Simulation summary

formula & system & method & remark & result \\
\hline
aqueous Si-Br bond hydrolysis in the halogen-etched Si model cluster SiH(SiH3)2-Br & associative route in pure H₂O, 3 explicit waters in addition to the reactants & r2SCAN-D4/SMD//B3LYP-D4 & this method missed its lab check; the change with temperature is unreliable; rough, as its top isn't a saddle & log10 k (Eyring, per bond, k in s⁻¹, 80 °C, pure water) 8.3; log10 k (Eyring, per bond, k in s⁻¹, 160 °C, pure water) 7.9 \\
Al–N bond-breaking reaction of the AlN model cluster Al(OH)2(H2O)-NHAl(OH)2(H2O) with HO2⁻ (O–O bond retained) in water & extra explicit waters: 3, etchant: 1 M, path: new group binds to the metal first & PBE0-D3(BJ)/SMD//B3LYP-D4 & this method missed its lab check; the change with temperature is unreliable; the metal has fewer neighbors than in many solids, so may react far more easily than its film; the metal may hold too few waters; ωB97M-V's barriers on metals are below measured ones; forms with a further bridge, which can be much lower, were left out & log10 of the pseudo-first-order Eyring rate constant per bond in s⁻¹ at 80 °C and 1 mol/L etchant 2.3 \\
Si-C bond breaking by HF in the water-solvated Si(OSiH3)3-CH3 cluster model of a low-permittivity organosilicate & reactants plus 3 explicit H2O, etchant conc. 1 M, direct non-adduct route & DLPNO-CCSD(T)/CBS//B3LYP-D4 plus ωB97M-V/SMD solvation & this method missed its lab check; the change with temperature is unreliable & log10 of the pseudo-first-order Eyring rate constant per bond in s⁻¹ at 80 °C and 1 mol/L etchant -16.5 \\
reaction of F⁻ with the SiGe oxide cluster model Ge(OH)2F-OSiH3 that breaks the Ge–O bond in aqueous solution & 3 additional explicit water molecules, 1 M etchant, associative mechanism & PBE0-D3(BJ)/SMD//B3LYP-D4 & this method missed its lab check; the change with temperature is unreliable & log10 of the pseudo-first-order Eyring rate constant per bond in s⁻¹ at 80 °C and 1 mol/L etchant 4.6 \\
Ge–Si bond cleavage in GeH3-SiH3 (a cluster model of SiGe) by HF in aqueous solution & reactants plus 3 explicit H2O, etchant conc. 1 M, direct non-adduct route & PBE0-D3(BJ)/SMD//B3LYP-D4 & this method missed its lab check; the change with temperature is unreliable; ωB97M-V's barriers for Ge and SiGe are far above those from measured etch rates & log10 of the pseudo-first-order Eyring rate constant per bond in s⁻¹ at 80 °C and 1 mol/L etchant -13.1 \\
aqueous-phase silicon–oxygen bond scission by H3PO4 in silicon oxynitride modeled as the Si(NH2)(OH)2-OSiH3 cluster & 3 additional explicit water molecules, 1 M etchant, associative mechanism & ωB97M-V/C-PCM//B3LYP-D4 & this method missed its lab check; the change with temperature is unreliable; probably overstates the barrier, as another protonated group would leave first & log10 of the pseudo-first-order Eyring rate constant per bond in s⁻¹ at 80 °C and 1 mol/L etchant 2.4; log10 of the pseudo-first-order Eyring rate constant per bond in s⁻¹ at 160 °C and 1 mol/L etchant 4.4 \\
aqueous-phase reaction of H2O with the hydrogen-terminated Si10 cage that cleaves the SiH2-Si bond at an edge site representing the (100) surface & direct mechanism in pure water, no adduct, 3 extra explicit H2O & PBE0-D3(BJ)/SMD//B3LYP-D4 & this method missed its lab check; the change with temperature is unreliable; rough, as its top isn't a saddle & log10 k (Eyring, per bond, k in s⁻¹, 80 °C, pure water) -7.2; log10 k (Eyring, per bond, k in s⁻¹, 160 °C, pure water) -5.1 \\
acidic Si–N hydrolysis (cluster: Si(OH)3-NHSi(CH3)3, model for: SiCN, etchant: aq. H3O⁺) & 3 additional explicit water molecules, 1 M etchant, associative mechanism & PBE0-D3(BJ)/SMD//B3LYP-D4 & this method missed its lab check; the change with temperature is unreliable; ωB97M-V's Si-N barriers are far below those from measured etch rates & log10 of the pseudo-first-order Eyring rate constant per bond in s⁻¹ at 80 °C and 1 mol/L etchant 5.6; log10 of the pseudo-first-order Eyring rate constant per bond in s⁻¹ at 160 °C and 1 mol/L etchant 4.9 \\
aqueous cleavage of the Si-N bond of Si(OH)3-NHSiH3 (a cluster model of silicon nitride) by H2O2 (keeping its O-O bond) & 3 additional explicit water molecules, 1 M etchant, associative mechanism & ωB97M-V/C-PCM//B3LYP-D4 & this method missed its lab check; the change with temperature is unreliable; ωB97M-V's Si-N barriers are far below those from measured etch rates & log10 of the pseudo-first-order Eyring rate constant per bond in s⁻¹ at 80 °C and 1 mol/L etchant -2.9 \\
aqueous oxidation of the Si-H bond of Si(OSiH3)3-H (a cluster model of silicon's native oxide) by H2O2 with NH3 & 3 additional explicit water molecules, 1 M preassociated etchant, stepwise oxidation & ωB97M-V/C-PCM//B3LYP-D4 & this method missed its lab check; the change with temperature is unreliable & base-10 logarithm of the per-bond Eyring rate in s⁻¹ at 80 °C and a pre-associated etchant concentration of 1 mol L⁻¹ -2.5 \\
the aqueous cleavage of the Y-O bond of YCl2(H2O)-OY(OH)2(H2O) (a cluster model of Y2O3) by F⁻ & 3 further explicit waters, etchant at 1 mol/L, a path on which the metal first binds the new group & LC-ωPBE-D3(BJ)/SMD//B3LYP-D4 & this method missed its lab check; the change with temperature is unreliable; the metal has fewer neighbors than in many solids, so may react far more easily than its film; the metal may hold too few waters; ωB97M-V's barriers on metals are below measured ones; forms with a further bridge, which can be much lower, were left out & log10 of the pseudo-first-order Eyring rate constant per bond in s⁻¹ at 80 °C and 1 mol/L etchant 5.8 \\
aqueous cleavage of the Al-N bond of [Al(OH)3-NH2]⁻ (a cluster model of AlN in an alkali) by H2O2 (keeping its O-O bond) & extra explicit waters: 3, etchant: 1 M, path: new group binds to the metal first & r2SCAN-D4/SMD//B3LYP-D4 & this method missed its lab check; the change with temperature is unreliable; the metal has fewer neighbors than in many solids, so may react far more easily than its film; the metal may hold too few waters; ωB97M-V's barriers on metals are below measured ones & log10 of the pseudo-first-order Eyring rate constant per bond in s⁻¹ at 80 °C and 1 mol/L etchant 7.0 \\
water-induced Ge–H bond scission in the GeH(GeH3)2–H cluster model of Ge in aqueous media & direct mechanism in pure water, no adduct, 3 extra explicit H2O & r2SCAN-D4/SMD//B3LYP-D4 & this method missed its lab check; the change with temperature is unreliable; ωB97M-V's barriers for Ge and SiGe are far above those from measured etch rates & log10 k (Eyring, per bond, k in s⁻¹, 80 °C, pure water) -13.3; log10 k (Eyring, per bond, k in s⁻¹, 160 °C, pure water) -10.1 \\
the aqueous cleavage of the Si-F bond of Si(SiH3)3-F (a cluster model of silicon after a halogen's etch) by acid hydrolysis with H3O⁺ & 1 further explicit water, etchant at 1 mol/L, direct path with no adduct & r2SCAN-D4/SMD//B3LYP-D4 & this method missed its lab check; the change with temperature is unreliable; rough, as its top isn't a saddle; with so few waters the separated reactants lie too high, so the etchant seems too reactive & log10 of the pseudo-first-order Eyring rate constant per bond in s⁻¹ at 80 °C and 1 mol/L etchant -5.2; log10 of the pseudo-first-order Eyring rate constant per bond in s⁻¹ at 160 °C and 1 mol/L etchant -3.2 \\
aqueous cleavage of the Zn-O bond of Zn(OH)(H2O)2-OIn(OH)2(H2O) (a cluster model of an oxide of In, Ga, Zn or Sn, such as IGZO or ITO) by HF with H3O⁺ & 3 extra explicit H2O, [preassociated etchant] = 1 M, via initial coordination of the entering group to the metal & PBE0-D3(BJ)/SMD//B3LYP-D4 & this method missed its lab check; the change with temperature is unreliable; the metal has fewer neighbors than in many solids, so may react far more easily than its film; the metal may hold too few waters; ωB97M-V's barriers on metals are below measured ones; forms with a further bridge, which can be much lower, were left out & base-10 logarithm of the per-bond Eyring rate in s⁻¹ at 80 °C and a pre-associated etchant concentration of 1 mol L⁻¹ 7.5 \\
Ge–H oxidation reaction between Ge(OH)3-H and H2O2 in water & microsolvated by 3 additional H2O, c(etchant) = 1 mol/L, oxidation in multiple steps & PBE0-D3(BJ)/SMD//B3LYP-D4 & this method missed its lab check; the change with temperature is unreliable; ωB97M-V's barriers for Ge and SiGe are far above those from measured etch rates & log10 of the pseudo-first-order Eyring rate constant per bond in s⁻¹ at 80 °C and 1 mol/L etchant -7.2 \\
Si–Ge bond cleavage in SiH(GeH3)2-GeH3 (a cluster model of SiGe) by HF in aqueous solution & 3 additional explicit water molecules, 1 M etchant, associative mechanism & PBE0-D3(BJ)/SMD//B3LYP-D4 & this method missed its lab check; the change with temperature is unreliable; ωB97M-V's barriers for Ge and SiGe are far above those from measured etch rates & log10 of the pseudo-first-order Eyring rate constant per bond in s⁻¹ at 80 °C and 1 mol/L etchant -4.9 \\
aqueous cleavage of the Si-Si bond of SiH2(OH)-SiH2CH3 (a cluster model of carbon-doped silicon) by OH⁻ & 3 additional explicit water molecules, 1 M etchant, associative mechanism & ωB97M-V/C-PCM//B3LYP-D4 & this method missed its lab check; the change with temperature is unreliable & log10 of the pseudo-first-order Eyring rate constant per bond in s⁻¹ at 80 °C and 1 mol/L etchant 5.4 \\
aqueous cleavage of the Sn-O bond of Sn(OH)3-OSn(OH)2CH3 (a cluster model of a tin-oxo resist) by F⁻ & extra explicit waters: 3, etchant: 1 M, path: new group binds to the metal first & LC-ωPBE-D3(BJ)/SMD//B3LYP-D4 & this method missed its lab check; the change with temperature is unreliable; the metal has fewer neighbors than in many solids, so may react far more easily than its film; the metal may hold too few waters; ωB97M-V's barriers on metals are below measured ones; forms with a further bridge, which can be much lower, were left out & log10 of the pseudo-first-order Eyring rate constant per bond in s⁻¹ at 80 °C and 1 mol/L etchant 5.4 \\
oxidation of the Si–Ge bond in the SiGe cluster model SiH2(GeH3)-GeH3 by HO2⁻ in water & microsolvated by 3 additional H2O, c(etchant) = 1 mol/L, oxidation in multiple steps & PBE0-D3(BJ)/SMD//B3LYP-D4 & this method missed its lab check; the change with temperature is unreliable; ωB97M-V's barriers for Ge and SiGe are far above those from measured etch rates & log10 of the pseudo-first-order Eyring rate constant per bond in s⁻¹ at 80 °C and 1 mol/L etchant 4.4 \\
aqueous cleavage of the In-N bond of [In(OH)3-NH2]⁻ (a cluster model of InN in an alkali) by F⁻ & extra explicit waters: 3, etchant: 1 M, path: new group binds to the metal first & r2SCAN-D4/SMD//B3LYP-D4 & this method missed its lab check; the change with temperature is unreliable; continuum solvation is poor at so high a charge; the metal has fewer neighbors than in many solids, so may react far more easily than its film; the metal may hold too few waters; ωB97M-V's barriers on metals are below measured ones & log10 of the pseudo-first-order Eyring rate constant per bond in s⁻¹ at 80 °C and 1 mol/L etchant 8.8 \\
hydrolytic scission of the Si–N linkage of SiF3-NHSiH3, a molecular model of silicon nitride, facilitated by F⁻ in aqueous medium & 3 additional explicit water molecules, 1 M etchant, associative mechanism & PBE0-D3(BJ)/SMD//B3LYP-D4 & this method missed its lab check; the change with temperature is unreliable; another path, with a much lower barrier, may be taken instead; ωB97M-V's Si-N barriers are far below those from measured etch rates & log10 of the pseudo-first-order Eyring rate constant per bond in s⁻¹ at 80 °C and 1 mol/L etchant 2.9 \\
the aqueous cleavage of the B-N bond of B(OH)2-NHSiH3 (a cluster model of SiBN) by H3PO4 & 3 further explicit waters, etchant at 1 mol/L, associative path & PBE0-D3(BJ)/SMD//B3LYP-D4 & this method missed its lab check; the change with temperature is unreliable & log10 of the pseudo-first-order Eyring rate constant per bond in s⁻¹ at 80 °C and 1 mol/L etchant 3.8; log10 of the pseudo-first-order Eyring rate constant per bond in s⁻¹ at 160 °C and 1 mol/L etchant 3.7 \\
oxidation of the Si-Si bond in the silicon cluster model Si(SiH3)(OH)2-SiH3 by aqueous H2O2/HCl & 3 additional explicit water molecules, 1 M preassociated etchant, stepwise oxidation & LC-ωPBE-D3(BJ)/SMD//B3LYP-D4 & this method missed its lab check; the change with temperature is unreliable & base-10 logarithm of the per-bond Eyring rate in s⁻¹ at 80 °C and a pre-associated etchant concentration of 1 mol L⁻¹ -4.5 \\
aqueous reaction of HF plus H3O⁺ with B(OH)F-OSi(OH)3 (a cluster representing borosilicate glass) that breaks the B-O bond & 3 extra explicit H2O, [preassociated etchant] = 1 M, associative mechanism & ωB97M-V/C-PCM//B3LYP-D4 & this method missed its lab check; the change with temperature is unreliable; rough, as its top isn't a saddle & base-10 logarithm of the per-bond Eyring rate in s⁻¹ at 80 °C and a pre-associated etchant concentration of 1 mol L⁻¹ 5.7 \\
the aqueous cleavage of the Si-Br bond of SiH2(SiH3)-Br (a cluster model of silicon after a halogen's etch) by F⁻ & 3 further explicit waters, etchant at 1 mol/L, associative path & r2SCAN-D4/SMD//B3LYP-D4 & this method missed its lab check; the change with temperature is unreliable; rough, as its top isn't a saddle & log10 of the pseudo-first-order Eyring rate constant per bond in s⁻¹ at 80 °C and 1 mol/L etchant 7.0 \\
Zn-O bond cleavage in Zn(OH)(H2O)2-OZn(OH)(H2O)2 (a cluster model for In, Ga, Zn or Sn oxides such as IGZO or ITO) by aqueous HCl & 3 extra explicit H2O, [preassociated etchant] = 1 M, via initial coordination of the entering group to the metal & LC-ωPBE-D3(BJ)/SMD//B3LYP-D4 & this method missed its lab check; the change with temperature is unreliable; the metal has fewer neighbors than in many solids, so may react far more easily than its film; the metal may hold too few waters; ωB97M-V's barriers on metals are below measured ones; forms with a further bridge, which can be much lower, were left out & base-10 logarithm of the per-bond Eyring rate in s⁻¹ at 80 °C and a pre-associated etchant concentration of 1 mol L⁻¹ 5.9 \\
NH3-promoted Si–N hydrolysis of the silicon nitride model cluster Si(NH2)3-NH2 in water & 3 additional explicit water molecules, 1 M etchant, associative mechanism & ωB97M-V/C-PCM//B3LYP-D4 & this method missed its lab check; the change with temperature is unreliable; ωB97M-V's Si-N barriers are far below those from measured etch rates & log10 of the pseudo-first-order Eyring rate constant per bond in s⁻¹ at 80 °C and 1 mol/L etchant -0.4 \\
Si-N cleavage reaction in the SiN_x wet etch by aqueous HCl (model cluster Si(NH2)3-N(SiH3)2) & extra explicit H2O: 3, etchant: 1 mol/L, preassociated, pathway: direct, no adduct & ωB97M-V/C-PCM//B3LYP-D4 & this method missed its lab check; the change with temperature is unreliable; probably overstates the barrier, as another protonated group would leave first; ωB97M-V's Si-N barriers are far below those from measured etch rates & base-10 logarithm of the per-bond Eyring rate in s⁻¹ at 80 °C and a pre-associated etchant concentration of 1 mol L⁻¹ -12.8 \\
Si–O bond cleavage by aqueous F⁻ in the low-k organosilicate cluster model Si(CH3)3-OSiH3 & 3 additional explicit water molecules, 1 M etchant, associative mechanism & PBE0-D3(BJ)/SMD//B3LYP-D4 & this method missed its lab check; the change with temperature is unreliable & log10 of the pseudo-first-order Eyring rate constant per bond in s⁻¹ at 80 °C and 1 mol/L etchant -3.0 \\
the aqueous cleavage of the Si-Ge bond of Si(GeH3)(OH)2-GeH3 (a cluster model of SiGe) by HF & 3 further explicit waters, etchant at 1 mol/L, associative path & ωB97M-V/C-PCM//B3LYP-D4 & this method missed its lab check; the change with temperature is unreliable; ωB97M-V's barriers for Ge and SiGe are far above those from measured etch rates & log10 of the pseudo-first-order Eyring rate constant per bond in s⁻¹ at 80 °C and 1 mol/L etchant 2.1 \\
wet-etch reaction in which aqueous OH⁻ breaks the Si-Si bond of silicon modeled as a Si(OH)3-SiH3 cluster & 3 additional explicit water molecules, 1 M etchant, associative mechanism & LC-ωPBE-D3(BJ)/SMD//B3LYP-D4 & this method missed its lab check; the change with temperature is unreliable & log10 of the pseudo-first-order Eyring rate constant per bond in s⁻¹ at 80 °C and 1 mol/L etchant 5.2 \\